Q: What does r2SCAN give for WC-type HfS [P-6m2] (-2.4% (11-20) biaxial strain)?
A: The V/N is 16.7 Å³ per atom.

Task: estimate the PBEsol result for ZrGa2Al [P4/mmm].
Answer: resistivity ρ at 300 K 12.6 μΩ cm

Task: estimate the LDA result for PdPtSn2 [Pmn21] (remark: doubtful: it includes the strain energy of another functional's geometry).
Answer: E_mix (ref. PdSn and PtSn, both Pnma) -11.82 meV atom⁻¹

Q: What does HSE06 give for PbZn3S3Te [P3m1]?
A: The electron effective mass m* is 0.81 m_0.

Q: What does SCAN give for TaB4 [P63/mmc]?
A: The V/N is 8.6 Å³ per atom.

Task: estimate the HSE06 result for L12 Ni3Pd [Pm-3m].
Answer: D(E) averaged from about 0.2 eV below to about 0.2 eV above EF 0.289 states/eV per atom, spin polarization near EF -36.60 % and largest local spin magnetic moment μ_spin 0.973 μ_B

Task: estimate the r2SCAN result for ordered BeS0.5Se0.5 [P-4m2] (at a pressure of 4 GPa).
Answer: lowest optical phonon frequency at Γ (imaginary shown as negative) 191.2 cm⁻¹, lattice thermal conductivity at 300 K, averaged over x, y and z 95.59 W/m-K, κL (⊥ c, 300 K) 103.9 W/m-K, c-axis κ_lat at 300 K 78.94 W/m-K and mean phonon thermal conductivity κph at 300 K, excluding phonon-isotope scattering 133.8 W/m-K

Q: What does PET-MAD-S 1.6 (machine-learned potential) give for ordered Cs0.5K0.5Br [R-3m] (at a pressure of 2 GPa)?
A: The V/N is 37.4 Å³ per atom.